Formula  Symmetry  Functional  Remark  Result
tetragonal Rh3Co2  I4/mmm, tetragonal  PBEsol+SOC  -  average DOS within approximately ±0.4 eV of the Fermi level 1.520 states/eV per atom; maximum spin magnetic moment on a single atom 1.411 μB; maximum magnitude of the site-projected orbital moment 0.068 μB
IrO3  R-3c  DFT (LDA)  -  average DOS within approximately ±0.4 eV of the Fermi level 0.559 states/eV per atom
triclinic TaV2Ru3Co3Pt3  P-1, triclinic  DFT-HSE06  -  average DOS within approximately ±0.4 eV of the Fermi level 0.354 states/eV per atom; enthalpy of mixing ΔH_mix from the Pmmm end members VRuCoPt and TaRuCoPt 13.29 meV/atom
tetragonal Ta4NbMo7  I4/mmm, tetragonal  BEEF-vdW  -  average DOS within approximately ±0.4 eV of the Fermi level 0.660 states/eV per atom
orthorhombic Co2NbSi2  Fmmm, orthorhombic  DFT-PBEsol  doubtful: it relaxed to a cell whose proportions differ from the given one's by over 8%  average DOS within approximately ±0.4 eV of the Fermi level 0.589 states/eV per atom; ω_max(Γ) of the simulation cell 562.2 1/cm
orthorhombic ordered Hf0.5Zr0.5B  Amm2, orthorhombic  DFT-PBEsol  -  average DOS within approximately ±0.4 eV of the Fermi level 0.606 states/eV per atom; ω_max(Γ) of the simulation cell 634.5 1/cm; enthalpy of mixing ΔH_mix from the Cmcm end members HfB and ZrB 3.783 meV/atom
VCo3  Pm-3m  DFT (LDA)  -  average DOS within approximately ±0.4 eV of the Fermi level 1.030 states/eV per atom
monoclinic Zr3Ti6CN2  C2/m, monoclinic  DFT (LDA)  -  average DOS within approximately ±0.4 eV of the Fermi level 0.750 states/eV per atom